First-principles data

Cu4AgGd (space group No. 216), Au_Cu, substituted fraction x = 1/16 by DFT (PBEsol) -> density of states within about 0.4 eV of the Fermi energy 0.499 states/eV per atom, spin polarization near E_F -11.10 %, M_tot per cell 28.79 μ_B, maximum local spin moment 7.010 μ_B
Sr5Ga5Bi (space group P-6m2), In substituting for Bi, 1 in 4 by SG4 -> density of states within about 0.4 eV of the Fermi energy 0.345 states/eV per atom
GaCoMn2 (space group No. 216) by r2SCAN meta-GGA -> density of states within about 0.4 eV of the Fermi energy 0.420 states/eV per atom, spin polarization near E_F 5.04 %, maximum local spin moment 3.581 μ_B
PtNi3Nb8 (space group No. 12) by optPBE-vdW -> density of states within about 0.4 eV of the Fermi energy 0.873 states/eV per atom, mixing energy relative to Nb2Pt and Nb2Ni in the Fmmm structure -1.711 meV per atom
Ni3Cr3Ca2SrP6 (space group No. 22) by WC -> density of states within about 0.4 eV of the Fermi energy 0.642 states/eV per atom
VSe2 (space group P63/mmc), Sb substituting for Se (site 1 of 2), 12.5% Sb by mBEEF -> density of states within about 0.4 eV of the Fermi energy 0.372 states/eV per atom, spin polarization near E_F 67.25 %, M_tot per cell 4.752 μ_B, maximum local spin moment 1.808 μ_B
CoFe2Mn2 (space group No. 139) by HSE06 hybrid DFT -> density of states within about 0.4 eV of the Fermi energy 0.371 states/eV per atom, spin polarization near E_F -37.90 %, maximum local spin moment 3.654 μ_B
Ti2Si (space group No. 140) by mBEEF -> density of states within about 0.4 eV of the Fermi energy 0.574 states/eV per atom
BaRhAl6 (space group P4/mmm), neutral Al-on-Rh antisite, 32-atom cell by HSE12s+SOC -> density of states within about 0.4 eV of the Fermi energy 0.276 states/eV per atom
Zr7TiN8 (space group P4/mmm), neutral B interstitial, 32-atom cell by r2SCAN meta-GGA -> density of states within about 0.4 eV of the Fermi energy 0.297 states/eV per atom
Cu5Pt7 (space group No. 99), Ag_Cu (site 3 of 5), doped with 20% silver by DFT (PBEsol) -> density of states within about 0.4 eV of the Fermi energy 0.977 states/eV per atom
MoWTa2S8 (space group No. 187), Sb_W, substituted fraction x = 1/4 by rev-vdW-DF2 -> density of states within about 0.4 eV of the Fermi energy 0.414 states/eV per atom
IrRh6Pd (space group P4/mmm), Co substituting for Pd, 1 in 4 by r2SCAN meta-GGA -> density of states within about 0.4 eV of the Fermi energy 1.239 states/eV per atom, spin polarization near E_F 0.39 %, M_tot per cell 3.13 μ_B, maximum local spin moment 2.191 μ_B
Ni3Mn2Ge (space group No. 166) by r²SCAN+rVV10 -> density of states within about 0.4 eV of the Fermi energy 0.517 states/eV per atom, spin polarization near E_F -17.84 %, maximum local spin moment 4.024 μ_B
MoTiZr3C5 (space group No. 8), Ti_Zr^{×} (site 3 of 3), calculated in a cell of 30 atoms by TASK (remark: doubtful: the cells may differ in a second way, such as a distortion that only some of them made, so their differences needn't come from the stated change) -> density of states within about 0.4 eV of the Fermi energy 0.178 states/eV per atom
AlWTaTi (space group No. 216), Sc_Ti, substituted fraction x = 1/8 by HSE06 hybrid DFT -> density of states within about 0.4 eV of the Fermi energy 0.287 states/eV per atom
MnFe6Ge (space group P-6m2), Zn substituting for Fe (site 2 of 2), 1 in 18 by HSE06 hybrid DFT -> density of states within about 0.4 eV of the Fermi energy 0.317 states/eV per atom, spin polarization near E_F -32.55 %, M_tot per cell 62.43 μ_B, maximum local spin moment 4.077 μ_B
Ga4Ag8Sr (space group No. 12), v_Ag^{×} (10-fold site), calculated in a cell of 26 atoms by HSE12s -> density of states within about 0.4 eV of the Fermi energy 0.278 states/eV per atom
RhIr4La2Ge3 (space group No. 115), La_Ir^{×} (site 3 of 3), calculated in a cell of 30 atoms by rev-vdW-DF2 -> density of states within about 0.4 eV of the Fermi energy 0.586 states/eV per atom
InRu4Sc2Hf (space group No. 12) by r²SCAN+SOC -> density of states within about 0.4 eV of the Fermi energy 0.710 states/eV per atom
IrTi2Ge2 (space group No. 128) by DFT-LDA -> density of states within about 0.4 eV of the Fermi energy 0.691 states/eV per atom
Sc4TiAs5 (space group I4/m), neutral Sc vacancy, 40-atom cell by DFT (PBEsol) -> density of states within about 0.4 eV of the Fermi energy 0.272 states/eV per atom
Sn3TaS2Se6 (space group No. 156), S_Se^{×} (site 5 of 6), calculated in a cell of 36 atoms by SCAN+rVV10 -> density of states within about 0.4 eV of the Fermi energy 0.205 states/eV per atom
Ni5Co5Y2 (space group No. 47) by optB88-vdW -> density of states within about 0.4 eV of the Fermi energy 1.311 states/eV per atom, spin polarization near E_F -54.17 %, maximum local spin moment 1.422 μ_B